Computed values

According to HSEsol, PdAu2O4 in Fddd has a formation enthalpy of -0.04 eV per atom.